First-principles data

| compound | symmetry | method | resistivity ρ at 300 K [μΩ-cm] |
|---|---|---|---|
| YHfNi$_{4}$Ga$_{2}$ | P$\bar{6}$m2 | DFT (r2SCAN) | 23.4 |